When Cs3TlMn2Br8 (P-3m1) is calculated with r²SCAN+U+rVV10 shifted to the HSE06 gap, the optical absorption edge at 1 μm⁻¹ (direct transitions only) is 4.55 eV, the calculated absorption threshold measured from the band-gap energy is 0.08 eV, the optical absorption edge at 10 μm⁻¹ (direct transitions only) is 4.56 eV, the direct contribution to the absorption coefficient at 589 nm is 0.00 per μm and the ideal solar cell efficiency for a 0.5 μm thick absorber with direct absorption only is 0.0 %.
We ran r²SCAN+rVV10 shifted to the HSE06 gap on C14H21N3OS (P-1) and found that its optical absorption edge at 1 μm⁻¹ (direct transitions only) is 4.88 eV, its calculated absorption threshold measured from the band-gap energy is 0.01 eV, its optical absorption edge at 10 μm⁻¹ (direct transitions only) is 5.09 eV, its direct contribution to the absorption coefficient at 589 nm is 0.00 per μm and its ideal solar cell efficiency for a 0.5 μm thick absorber with direct absorption only is 0.0 %.
When SrCl₂·2H₂O (C2/c) is calculated with r²SCAN+rVV10 shifted to the HSE06 gap, the optical absorption edge at 1 μm⁻¹ (direct transitions only) is 6.77 eV, the calculated absorption threshold measured from the band-gap energy is 0.07 eV, the optical absorption edge at 10 μm⁻¹ (direct transitions only) is 7.66 eV, the direct contribution to the absorption coefficient at 589 nm is 0.00 per μm and the ideal solar cell efficiency for a 0.5 μm thick absorber with direct absorption only is 0.0 %.
When tetragonal strontium nickel tungstate is calculated with r²SCAN+U shifted to the HSE06 gap, the optical absorption edge at 1 μm⁻¹ (direct transitions only) is 4.57 eV, the calculated absorption threshold measured from the band-gap energy is 0.22 eV, the optical absorption edge at 10 μm⁻¹ (direct transitions only) is 4.69 eV, the direct contribution to the absorption coefficient at 589 nm is 0.00 per μm and the ideal solar cell efficiency for a 0.5 μm thick absorber with direct absorption only is 0.0 %.
We ran r²SCAN+U shifted to the HSE06 gap on LiCoBO₃ (P-1) and found that its optical absorption edge at 1 μm⁻¹ (direct transitions only) is 5.06 eV, its calculated absorption threshold measured from the band-gap energy is 0.09 eV, its optical absorption edge at 10 μm⁻¹ (direct transitions only) is 5.77 eV, its direct contribution to the absorption coefficient at 589 nm is 0.00 per μm and its ideal solar cell efficiency for a 0.5 μm thick absorber with direct absorption only is 0.0 %.
When RbTlUO₄ (I4mm) is calculated with r²SCAN shifted to the HSE06 gap + spin-orbit coupling, the optical absorption edge at 1 μm⁻¹ (direct transitions only) is 3.79 eV, the calculated absorption threshold measured from the band-gap energy is 0.57 eV, the optical absorption edge at 10 μm⁻¹ (direct transitions only) is 4.43 eV, the direct contribution to the absorption coefficient at 589 nm is 0.00 per μm and the ideal solar cell efficiency for a 0.5 μm thick absorber with direct absorption only is 0.4 %.
We ran r²SCAN shifted to the HSE06 gap on SrLaCuSbO₆ (Pc) and found that its optical absorption edge at 1 μm⁻¹ (direct transitions only) is 3.83 eV, its calculated absorption threshold measured from the band-gap energy is 0.13 eV, its optical absorption edge at 10 μm⁻¹ (direct transitions only) is 4.24 eV, its direct contribution to the absorption coefficient at 589 nm is 0.00 per μm and its ideal solar cell efficiency for a 0.5 μm thick absorber with direct absorption only is 0.2 %.
We ran r²SCAN+rVV10 shifted to the HSE06 gap on C3H9B3Cl9N3Si3 (R3c) and found that its optical absorption edge at 1 μm⁻¹ (direct transitions only) is 6.55 eV, its calculated absorption threshold measured from the band-gap energy is 0.23 eV, its optical absorption edge at 10 μm⁻¹ (direct transitions only) is 6.61 eV, its direct contribution to the absorption coefficient at 589 nm is 0.00 per μm and its ideal solar cell efficiency for a 0.5 μm thick absorber with direct absorption only is 0.0 %.
We ran r²SCAN+rVV10 shifted to the HSE06 gap on CsTbCdSe3 (Cmcm) (remark: 4f levels left out) and found that its optical absorption edge at 1 μm⁻¹ (direct transitions only) is 3.18 eV, its calculated absorption threshold measured from the band-gap energy is 0.08 eV, its optical absorption edge at 10 μm⁻¹ (direct transitions only) is 3.59 eV, its direct contribution to the absorption coefficient at 589 nm is 0.00 per μm and its ideal solar cell efficiency for a 0.5 μm thick absorber with direct absorption only is 2.9 %.
When C₁₆H₁₂N₂S (P-1) is calculated with r²SCAN+rVV10 shifted to the HSE06 gap, the optical absorption edge at 1 μm⁻¹ (direct transitions only) is 3.84 eV, the calculated absorption threshold measured from the band-gap energy is 0.02 eV, the optical absorption edge at 10 μm⁻¹ (direct transitions only) is 3.90 eV, the direct contribution to the absorption coefficient at 589 nm is 0.00 per μm and the ideal solar cell efficiency for a 0.5 μm thick absorber with direct absorption only is 0.2 %.
When Li2Bi(CO3)(PO4) (P21) is calculated with r²SCAN shifted to the HSE06 gap, the optical absorption edge at 1 μm⁻¹ (direct transitions only) is 5.38 eV, the calculated absorption threshold measured from the band-gap energy is 0.14 eV, the optical absorption edge at 10 μm⁻¹ (direct transitions only) is 5.38 eV, the direct contribution to the absorption coefficient at 589 nm is 0.00 per μm and the ideal solar cell efficiency for a 0.5 μm thick absorber with direct absorption only is 0.0 %.
When BiZnO₂F (P4mm) is calculated with r²SCAN shifted to the HSE06 gap, the optical absorption edge at 1 μm⁻¹ (direct transitions only) is 3.90 eV, the calculated absorption threshold measured from the band-gap energy is 1.29 eV, the optical absorption edge at 10 μm⁻¹ (direct transitions only) is 4.96 eV, the direct contribution to the absorption coefficient at 589 nm is 0.00 per μm and the ideal solar cell efficiency for a 0.5 μm thick absorber with direct absorption only is 0.1 %.
We ran r²SCAN shifted to the HSE06 gap on Ta2O5 (Pmmn) and found that its optical absorption edge at 1 μm⁻¹ (direct transitions only) is 4.78 eV, its calculated absorption threshold measured from the band-gap energy is 0.93 eV, its optical absorption edge at 10 μm⁻¹ (direct transitions only) is 4.87 eV, its direct contribution to the absorption coefficient at 589 nm is 0.00 per μm and its ideal solar cell efficiency for a 0.5 μm thick absorber with direct absorption only is 0.0 %.
We ran r²SCAN+rVV10 shifted to the HSE06 gap on C₁₂H₂₁NO (P-1) and found that its optical absorption edge at 1 μm⁻¹ (direct transitions only) is 7.02 eV, its calculated absorption threshold measured from the band-gap energy is 0.19 eV, its optical absorption edge at 10 μm⁻¹ (direct transitions only) is 8.15 eV, its direct contribution to the absorption coefficient at 589 nm is 0.00 per μm and its ideal solar cell efficiency for a 0.5 μm thick absorber with direct absorption only is 0.0 %.
When Ra₃(AsO₄)₂ (R-3m) is calculated with r²SCAN shifted to the HSE06 gap, the optical absorption edge at 1 μm⁻¹ (direct transitions only) is 6.14 eV, the calculated absorption threshold measured from the band-gap energy is 0.36 eV, the optical absorption edge at 10 μm⁻¹ (direct transitions only) is 6.91 eV, the direct contribution to the absorption coefficient at 589 nm is 0.00 per μm and the ideal solar cell efficiency for a 0.5 μm thick absorber with direct absorption only is 0.0 %.
We ran r²SCAN+U shifted to the HSE06 gap on SrNiF₅ (P2₁2₁2₁) and found that its optical absorption edge at 1 μm⁻¹ (direct transitions only) is 3.19 eV, its calculated absorption threshold measured from the band-gap energy is 0.11 eV, its optical absorption edge at 10 μm⁻¹ (direct transitions only) is 3.36 eV, its direct contribution to the absorption coefficient at 589 nm is 0.00 per μm and its ideal solar cell efficiency for a 0.5 μm thick absorber with direct absorption only is 2.9 %.
When PbFeIO₆ (P312) is calculated with r²SCAN shifted to the HSE06 gap, the optical absorption edge at 1 μm⁻¹ (direct transitions only) is 3.00 eV, the calculated absorption threshold measured from the band-gap energy is 0.31 eV, the optical absorption edge at 10 μm⁻¹ (direct transitions only) is 4.23 eV, the direct contribution to the absorption coefficient at 589 nm is 0.00 per μm and the ideal solar cell efficiency for a 0.5 μm thick absorber with direct absorption only is 4.2 %.
We ran r²SCAN shifted to the HSE06 gap on TlY(SeO₄)₂ (C2/m) and found that its optical absorption edge at 1 μm⁻¹ (direct transitions only) is 5.79 eV, its calculated absorption threshold measured from the band-gap energy is 0.24 eV, its optical absorption edge at 10 μm⁻¹ (direct transitions only) is 6.05 eV, its direct contribution to the absorption coefficient at 589 nm is 0.00 per μm and its ideal solar cell efficiency for a 0.5 μm thick absorber with direct absorption only is 0.0 %.
When Np₂SnCl₈ (C2/m) is calculated with r²SCAN+rVV10 shifted to the HSE06 gap, the optical absorption edge at 1 μm⁻¹ (direct transitions only) is 3.13 eV, the calculated absorption threshold measured from the band-gap energy is 0.11 eV, the optical absorption edge at 10 μm⁻¹ (direct transitions only) is 4.59 eV, the direct contribution to the absorption coefficient at 589 nm is 0.00 per μm and the ideal solar cell efficiency for a 0.5 μm thick absorber with direct absorption only is 2.9 %.
We ran r²SCAN shifted to the HSE06 gap on K₃ScMo₃O₁₂ (Pca2₁) and found that its optical absorption edge at 1 μm⁻¹ (direct transitions only) is 5.59 eV, its calculated absorption threshold measured from the band-gap energy is 0.03 eV, its optical absorption edge at 10 μm⁻¹ (direct transitions only) is 5.74 eV, its direct contribution to the absorption coefficient at 589 nm is 0.00 per μm and its ideal solar cell efficiency for a 0.5 μm thick absorber with direct absorption only is 0.0 %.
When rubidium hexachloroantimonate(V) (RbSbCl₆) (C2/c) is calculated with r²SCAN+rVV10 shifted to the HSE06 gap, the optical absorption edge at 1 μm⁻¹ (direct transitions only) is 3.52 eV, the calculated absorption threshold measured from the band-gap energy is 0.11 eV, the optical absorption edge at 10 μm⁻¹ (direct transitions only) is 3.77 eV, the direct contribution to the absorption coefficient at 589 nm is 0.00 per μm and the ideal solar cell efficiency for a 0.5 μm thick absorber with direct absorption only is 1.2 %.
We ran r²SCAN+rVV10 shifted to the HSE06 gap on KBiMgI₆ (P312) and found that its optical absorption edge at 1 μm⁻¹ (direct transitions only) is 3.53 eV, its calculated absorption threshold measured from the band-gap energy is 0.03 eV, its optical absorption edge at 10 μm⁻¹ (direct transitions only) is 3.67 eV, its direct contribution to the absorption coefficient at 589 nm is 0.00 per μm and its ideal solar cell efficiency for a 0.5 μm thick absorber with direct absorption only is 1.1 %.
When C₁₀H₁₁BrClNO₃ (P2₁) is calculated with r²SCAN+rVV10 shifted to the HSE06 gap, the optical absorption edge at 1 μm⁻¹ (direct transitions only) is 4.81 eV, the calculated absorption threshold measured from the band-gap energy is 0.05 eV, the optical absorption edge at 10 μm⁻¹ (direct transitions only) is 4.81 eV, the direct contribution to the absorption coefficient at 589 nm is 0.00 per μm and the ideal solar cell efficiency for a 0.5 μm thick absorber with direct absorption only is 0.0 %.
We ran r²SCAN+rVV10 shifted to the HSE06 gap on pyridine iodine monochloride (C₅H₅NICl) (P2₁/m) and found that its optical absorption edge at 1 μm⁻¹ (direct transitions only) is 3.11 eV, its calculated absorption threshold measured from the band-gap energy is 0.05 eV, its optical absorption edge at 10 μm⁻¹ (direct transitions only) is 3.20 eV, its direct contribution to the absorption coefficient at 589 nm is 0.00 per μm and its ideal solar cell efficiency for a 0.5 μm thick absorber with direct absorption only is 3.4 %.